F/Cu(111) at a coverage of 6.1 atoms/nm², recoil ejection of CuF from the surface, 5.356 eV outward recoil normal to the surface applied to all of CuF including shared ligands, one trajectory, 9 Cu-Cu and 2 F-Cu bonds to the surface, Cu 1.44 Å below the highest atom, A = 0.66 nm², T = 0 K | r²SCAN molecular dynamics (remark: may be off, as the trajectory didn't conserve energy well) | kinetic energy of the CuF along the normal (at 15.46 fs): 4.69 eV | kinetic energy of the CuF along the normal (at 31.11 fs): 3.84 eV | kinetic energy of the CuF along the normal (at 47.9 fs): 3.13 eV | kinetic energy of the CuF along the normal (at 70.34 fs): 2.31 eV | kinetic energy of the CuF along the normal (at 93.23 fs): 1.72 eV | kinetic energy of the CuF along the normal (at 119.38 fs): 1.37 eV